Calculated properties

Pb3Ti2SiO9 (P4/mmm), at 7.5 GPa | DFT (PBEsol) | average electron effective mass: 0.60 mₑ
Mg2CrSeO8 (Amm2), on the lattice of Mg2CrWO8 | DFT (PBE) (remark: doubtful) | average electron effective mass: 3.18 mₑ
YNbO4 (Cmmm), at 2.5 GPa | DFT (PBEsol) | average electron effective mass: 0.82 mₑ
KAlF4 (I-4m2) | DFT (r2SCAN) | average electron effective mass: 0.60 mₑ
Br1 Cl1 O6 Rb2 (Cm), on the lattice of Cs2O6BrCl | DFT (PBE) | average electron effective mass: 1.05 mₑ
Sb1 Sc1 Se2 Te1 (R3m), +2.25% uniaxial strain along [1-100] | DFT-LDA (remark: doubtful) | average electron effective mass: 0.51 mₑ
LiInO2 (R-3m) | DFT (PBEsol) | average electron effective mass: 0.31 mₑ
B1 Ga2 P4 Sc1 (Pm), at 8 GPa | GLLB-SC | average electron effective mass: 0.52 mₑ
Mg3Zn5S4Se4 (Pm), +1.5% uniaxial strain along [010] | DFT (PBEsol) | average electron effective mass: 0.16 mₑ
O6 Pb2 Sn1 Ti1 (I4mm), +1% biaxial strain in the (001) plane | revPBE | average electron effective mass: 0.85 mₑ
Pt1 S4 Sn1 (C2/m), +2% biaxial strain in the (100) plane, other dimensions held | PBE+D3(BJ) | average electron effective mass: 0.42 mₑ
Ba1 Br6 Cs4 (R-3c), +3.6% uniaxial strain along [11-20] | DFT (r2SCAN) | average electron effective mass: 0.40 mₑ
Al2 In1 N5 Sc2 (Immm), -1.5% uniaxial strain along [100] | DFT (r2SCAN) | average electron effective mass: 0.70 mₑ
Ge1 Hf3 O8 (Cmmm), at 9 GPa | DFT (r2SCAN) | average electron effective mass: 0.74 mₑ
As1 Cl1 Ga1 In1 (R3m) | rev-vdW-DF2 | average electron effective mass: 0.54 mₑ
MnCl2 (manganous chloride) (C2/m), +3% shear strain between [010] and [100] | DFT-LDA (remark: doubtful) | average electron effective mass: 1.84 mₑ
Hg1 Sn1 Te3 Zn1 (P3m1) | PBE+D3 | average electron effective mass: 0.12 mₑ
anatase-type tin(IV) oxide, +1.2% biaxial strain in the (001) plane | DFT (r2SCAN) | average electron effective mass: 0.25 mₑ [experiment: unstrained SnO2 (P42/mnm): electron mass = 0.3 m_e (density-of-states)]
Ga1 N6 Sc2 Y3 (Cm) | DFT (PBE) | average electron effective mass: 0.25 mₑ
K2Se5 (dipotassium pentaselenide) (P2_12_12_1) | PBEsol+D3(BJ) (remark: doubtful: the k-points may have missed a band edge, or a crossing of bands) | average electron effective mass: 0.89 mₑ
Al2PSb (R3m) | DFT (PBE) | average electron effective mass: 0.15 mₑ
willemite-II trisilicon tetranitride (I-43d), +2.4% biaxial strain in the (111) plane, other dimensions held | DFT (PBEsol) | average electron effective mass: 0.74 mₑ [experiment: Si3N4 (amorphous): electron mass = 0.5 m_e (film, approximate value)]
Ba1 Ca1 Cu4 O4 (I-4m2) | MS2 | average electron effective mass: 0.37 mₑ
In2 O5 P1 (P-1), -1.5% biaxial strain in the (001) plane | DFT (PBE) | average electron effective mass: 0.61 mₑ